Calculated properties

## trigonal ordered In0.25Ga0.75Te0.25Se0.75 (P3m1, No. 156), under biaxial strain of +3% in the (0001) plane
MACE-MPA-0+D3(BJ) (machine-learned potential) results
volume: 28.1 Å³ per atom

## orthorhombic ordered Hf0.5Zr0.5O2 (Pmmn, No. 59), -0.5% axial strain in the [100] direction
LDA results
longest distance from Zr to its first shell of neighbours: 2.328 Å
mean transverse strain: 0.168 %